DFT results

| Formula | Symmetry | System | Method | Remark | Result | lab value |
|---|---|---|---|---|---|---|
| Co3Ni2Si5 | C2/m | - | PBEsol | - | density of electronic states g(E) within roughly 0.2 eV on either side of the Fermi level 0.508 states/eV per atom | - |
| BaLi2Si | P6_3/mmc | - | PET-OMAD-S (machine-learned potential) | - | E_form -0.26 eV atom⁻¹ | - |
| Ti2ZnN | P6_3/mmc | applied [0001]–[11-20] shear of +2.25% | SevenNet-0 (machine-learned potential) | - | strain energy 1.101 meV per atom; tangential stress 1.202 GPa | - |
| SrCu2GeSb2 | P-3m1 | - | MS-PBEl | - | density of electronic states g(E) within roughly 0.2 eV on either side of the Fermi level 0.146 states/eV per atom | - |
| PrScOS2 | P4/nmm | - | r2SCAN | doubtful: the cell isn't fully relaxed | V/N 19.4 Å^3/atom | - |
| karrooite (MgTi2O5) | Cmcm | +1.6% biaxial strain in the (010) plane, other dimensions held | HSE06 | - | calculated smallest valence-to-conduction band gap at the same k-point 4.437 eV | unstrained MgTi2O5 (Cmcm): band gap 3.6 eV (298 K) |
| MnRh2In4 | P4/mmm | - | BLYP | doubtful: it includes the strain energy of another functional's geometry | E_form -0.12 eV atom⁻¹ | - |
| Mg5ZrTa3 | C2/m | C2/m order with 43% unlike pairs | PBEsol | - | density of electronic states g(E) within roughly 0.4 eV on either side of the Fermi level 0.593 states/eV per atom; total energy with respect to the Imm2-ordered phase -3.519 meV per atom | - |
| Co3Au3Sn2 | Pm | -1% uniaxial strain along [010] | HSE06 | - | calculated band-gap energy 0.00 eV | - |
| In3PAs2 | Pm | Pm-ordered, unlike-pair fraction 44% | PET-OMat-S (machine-learned potential) | - | Debye temperature (elastic) 252.1 K | - |
| InAl2C | P63/mmc | at 4 GPa | HSE06 | - | density of electronic states g(E) within roughly 0.2 eV on either side of the Fermi level 0.114 states/eV per atom | - |
| Ge2SSe | - | freestanding sheet | LDA | - | electron affinity (EA) 3.51 eV | - |
| MnOs4Co2Pd | I4/mmm | - | r2SCAN | doubtful: it relaxed to a cell whose proportions differ from the given one's by over 8%; without LO-TO splitting | ω_max(Γ) 268 cm⁻¹ | - |
| La2SbSe | Imma | - | MACE-MPA-0 (machine-learned potential) | - | V/N 31.7 Å^3/atom | - |
| Ti6Cr5Al | Immm | - | SevenNet-0 (machine-learned potential) | - | polycrystalline shear modulus in the Voigt-Reuss-Hill approximation 19.61 GPa; E_Hill 56.49 GPa; isotropic Poisson ratio (VRH) 0.440; polycrystalline longitudinal elastic wave velocity vl 5.737 km/s; speed of sound (shear waves, polycrystal) 1.879 km/s; Debye temperature (elastic) 262.3 K | - |
| PtSSe | I2_12_12_1 | - | optB88-vdW | - | density of electronic states g(E) within roughly 0.2 eV on either side of the Fermi level 0.664 states/eV per atom | - |
| Mg8SSe7 | P3m1 | - | HSE06 | - | calculated band-gap energy 3.72 eV | - |
| WIrCoCu | F-43m | - | HSE06 | - | net spin moment 0.27 μB per atom | - |
| Zr8Rh | I4/mmm | - | PBEsol | doubtful | density of electronic states g(E) within roughly 0.2 eV on either side of the Fermi level 1.388 states/eV per atom | - |
| Sr2TeI2 | R-3m | - | MACE-MPA-0+D3(BJ) (machine-learned potential) | - | V/N 40.7 Å^3/atom | - |
| HfSn4S4Se6 | P3m1 | +2% (0001) biaxial strain, out-of-plane dimension fixed | r²SCAN+D3(BJ) | - | mean NN distance 2.660 angstrom; shortest center-to-vertex distance in the Se coordination polyhedron 2.695 angstrom; longest Se–neighbour distance in the first coordination sphere 2.713 angstrom | - |
| HfO2 (hafnium dioxide) | Pbcn | - | HSE06 | - | effective mass of electrons 0.93 m_0 | - |
| CaFeAs2O6 | R3 | - | PBEsol | - | threshold energy for strong absorption (10 per micrometer) 1.068 eV; reflectivity at 589 nm 20.69 %; n(589 nm) 2.380; k (589 nm) 0.762; n(193 nm) 1.877; k (193 nm) 1.071 | - |
| Cs2BaCdAs2 | I4mm | - | PBEsol | - | effective mass of electrons 0.15 m_0 | - |